Simulation summary

According to SCAN, Pt2ZrSe6 (P-3m1) (remark: doubtful: it includes the strain energy of another functional's geometry) has an E_f of -0.8 eV/atom.